Task: estimate the LC-ωPBE result for an As dangling bond (backed by one Al, one Ga and one In) near the interface of Al2O3 on As-terminated In0.5Ga0.5As(001) (1.1 Å into the In0.5Ga0.5As from interface 1, the upper As-terminated (001) face of In0.5Ga0.5As against Al2O3, total charge 0, reaction: among the atoms of As• + NH3, a step that breaks As-As and N-H and forms As-H and As-N) (remark: one path at one site in one model; an end point may not be fully relaxed; not checked against measurements).
Answer: energy of the initial state relative to the neutral dangling bond alone and NH3 in the gas -0.55 eV and energy of the final state relative to the neutral dangling bond alone and NH3 in the gas 0.08 eV